tetragonal FePd(001)/palmierite-type Ba3P2O8(01-15) | r²SCAN+rVV10 (remark: this method failed a lab check: work of separation) | W_sep: 1.23 J/m²
α-Pt2Si(100)/cubic CdSe(100) | r²SCAN+rVV10 (remark: this method failed a lab check: work of separation) | W_sep: 1.43 J/m²
Pm-3m VRh3(110) on F-43m YPtSb(110) | r²SCAN+rVV10 (remark: this method failed a lab check: work of separation) | W_sep: 3.15 J/m²
cubic FeNi3(111)/hexagonal WC(11-20) | r²SCAN+rVV10 | W_sep: 4.46 J/m² | d_min (film–substrate): 1.94 Å | work function of FeNi3 minus that of WC: 0.323 eV
fcc Pt(110)/monoclinic SrAl4O7(001) | r²SCAN+rVV10 (remark: this method failed a lab check: work of separation) | W_sep: 1.50 J/m²
trigonal Pr2O2Se(01-11)/tetragonal SnO2(100) | r²SCAN+rVV10 | W_sep: 0.879 J/m² | d_min (film–substrate): 2.05 Å | interfacial dipole: -0.993 eV
P63/mmc InGaO3(0001) on P-3m1 Pr2O2S(0001) | r²SCAN+rVV10 | W_sep: 1.52 J/m² | d_min (film–substrate): 1.90 Å | interfacial dipole: 0.956 eV
bcc Nb(110)/orthorhombic PbZrO3(100) | r²SCAN+rVV10 (remark: this method failed a lab check: work of separation) | W_sep: 1.18 J/m²
Pm-3m PdCu3(111) on Pnma Cr3C(010) | r²SCAN+rVV10 | W_sep: 4.48 J/m² | d_min (film–substrate): 2.42 Å | work function of PdCu3 minus that of Cr3C: 0.190 eV
rhombohedral LaCuO3(01-12)/monoclinic Y2MoO6(100) | r²SCAN+rVV10 (remark: this method failed a lab check: work of separation) | W_sep: 1.72 J/m²
wurtzite-stannite Cu2MgSiSe4(010)/cubic PbSe(111) | r²SCAN+rVV10 | W_sep: 0.235 J/m² | d_min (film–substrate): 3.18 Å | interfacial dipole: 0.140 eV
orthorhombic InI(001)/tetragonal CdAs2(100), coincidence cell 2 | r²SCAN+rVV10 | W_sep: 0.512 J/m² | d_min (film–substrate): 2.77 Å | interfacial dipole: 0.367 eV